We ran transition-state theory on PBEsol with r²SCAN+rVV10's prefactor on the Mo monomer on monolayer MoSe2 (remark: the same calculation in r2SCAN+rVV10 missed its lab check on barriers; assumes that the spin changes freely along the path; functionals disagree on its spin) and found that its hopping rate per path in the easiest direction at 25 °C is 13000 s⁻¹, its hopping rate per path in the easiest direction at 100 °C is 580000 s⁻¹, its hopping rate per path in the easiest direction at 250 °C is 4.6e+07 s⁻¹ and its hopping rate per path in the easiest direction at 400 °C is 5.1e+08 s⁻¹.

When an isolated Mo adatom on 2 ML of pseudomorphic Mo on W(110) is calculated with transition-state theory on PBEsol with r²SCAN+rVV10's prefactor (remark: not checked against measurements; the added element's arrangement is assumed), the hopping rate per path in the easiest direction at 25 °C is 44 s⁻¹, the hopping rate per path in the easiest direction at 100 °C is 6100 s⁻¹, the hopping rate per path in the easiest direction at 250 °C is 1.7e+06 s⁻¹ and the hopping rate per path in the easiest direction at 400 °C is 3.9e+07 s⁻¹.

We ran transition-state theory on r²SCAN+rVV10 with PBEsol's prefactor on an isolated Ru atom adsorbed on Cu(111) covered by two pseudomorphic Ni overlayers (remark: not checked against measurements; the added element's arrangement is assumed; only a scale, as the barrier is under 3 kT) and found that its hopping rate per path in the easiest direction at 250 °C is 2.9e+11 s⁻¹ and its hopping rate per path in the easiest direction at 400 °C is 4.8e+11 s⁻¹.

When an isolated Ru adatom on Ru-doped Mo(110) (25% substitution in the first layer) is calculated with transition-state theory on r²SCAN+rVV10 (remark: not checked against measurements; the added element's arrangement is assumed), the hopping rate per path in the easiest direction at 25 °C is 0.0023 s⁻¹, the hopping rate per path in the easiest direction at 100 °C is 2.3 s⁻¹, the hopping rate per path in the easiest direction at 250 °C is 5900 s⁻¹ and the hopping rate per path in the easiest direction at 400 °C is 460000 s⁻¹.